Calculated properties

LDA run on L12 PtNi3 finished: density of states within about 0.2 eV of the Fermi level = 1.681 states/eV per atom, mean Fermi velocity = 2.509 10⁵ m/s, spin polarisation near the Fermi level = -52.53 %, largest spin moment on one atom = 0.611 μB, magnetocrystalline anisotropy (positive for an easy axis) = 0.000 meV/atom, magnetocrystalline anisotropy per volume (positive for an easy axis) = 0.000 MJ/m³
HSE06 run on (110) TiVWMn surface (F-43m), 10.6 Å film finished: density of states within about 0.2 eV of the Fermi level = 0.933 states/eV per atom
PBEsol run on (100) SrCu2As2 surface (P4/nmm), 6.4 Å film finished: density of states within about 0.2 eV of the Fermi level = 0.445 states/eV per atom
r2SCAN+D3(BJ) run on MoVTe4 (Cm), 2D form, 1 layer (remark: doubtful) finished: density of states within about 0.2 eV of the Fermi level = 0.413 states/eV per atom